Simulation summary

Crystal  System  Method  On-site force constant (stiffest axis, with all other atoms held) [eV/Å²]  On-site force constant (middle axis, with all other atoms held) [eV/Å²]  On-site force constant (softest axis, with all other atoms held) [eV/Å²]
alpha-aluminum(III) oxide  silicon dopant on an aluminum site paired with a carbon dopant on an aluminum site, charge -1, C1 symmetry, atom: the defect's Si, with 3 O and 1 C as neighbours  DFT (r2SCAN)  58.3  52.6  33.2
ferroelectric orthorhombic hafnium(IV) oxide  carbon dopant on an oxygen site paired with a carbon dopant on an oxygen site, charge +4, at a 4-fold site of O, C1 symmetry, atom: the other of the defect's two C, with 1 C, 4 Hf and 4 O as neighbours  DFT (r2SCAN)  56.5  22.6  8.12